wurtzite Al0.67Sc0.33N with Mg on 2.08% of the cation sites and Si on 2.08% of the cation sites (stress-free, one quasi-random Al30Sc16SiMgN48 cell, single domain) was studied in DFT (PBEsol) (remark: not checked against measurements), where its elastic stiffness coefficient c11 (Voigt notation) equals 293 GPa, its elastic stiffness coefficient c12 (Voigt notation) equals 146 GPa, its elastic stiffness coefficient c13 (Voigt notation) equals 131 GPa, its elastic stiffness coefficient c33 (Voigt notation) equals 185 GPa and its elastic stiffness coefficient c44 (Voigt notation) equals 96 GPa. polar Pca2₁ ZrO2 with cation-site Y and anion-site H fractions of 3.12% and 1.56% respectively (fully relaxed, one Zr31YO63H special quasirandom structure (SQS), single-domain, x_1 along the long axis and x_3 along P, with P referenced to fluorite) was studied in r²SCAN+rVV10 (remark: not checked against measurements), where its elastic stiffness coefficient c11 (Voigt notation) equals 370 GPa, its elastic stiffness coefficient c22 (Voigt notation) equals 383 GPa, its elastic stiffness coefficient c33 (Voigt notation) equals 371 GPa, its elastic stiffness coefficient c23 (Voigt notation) equals 125 GPa, its elastic stiffness coefficient c13 (Voigt notation) equals 110 GPa and its elastic stiffness coefficient c12 (Voigt notation) equals 145 GPa.